Ge$_7$Si$_5$ (space group #146), neutral missing silicon atom (site 5 of 5), 24 atoms per supercell; GFN1-xTB (tight binding); computed occupied-unoccupied gap: 0.000 eV